DFT results

* triclinic CuIn₃Se₅ [P1]: r²SCAN+rVV10 and r²SCAN (remark: signs depend on the cell's orientation) piezoelectric stress coefficient (e21) 0.04 C/m², piezoelectric stress coefficient (e22) 0.04 C/m², piezoelectric stress coefficient (e23) 0.10 C/m², piezoelectric stress coefficient (e24) 0.00 C/m², piezoelectric stress coefficient (e25) 0.11 C/m², piezoelectric stress coefficient (e26) 0.16 C/m²
* orthorhombic ZnPt₃O₆ [Cmmm]: r2SCAN mean on site force constant (Zn) 82 N/m, mean on site force constant (Pt) 598 N/m, mean on site force constant (O) 287 N/m
* DyBi2O4Br [P4/mmm], at 600 K: r2SCAN cubic forces at classical thermal displacements percent of harmonic 21, four phonon percent of heat carrying phonons scattering 16, tunnelling percent of conductivity 10
* tetragonal Ca₄SiP₄ [P4₂/nmc]: r2SCAN rms displacement along one axis at 0 K (Ca) 0.053 Å, rms displacement along one axis at 0 K (Si) 0.048 Å, rms displacement along one axis at 0 K (P) 0.053 Å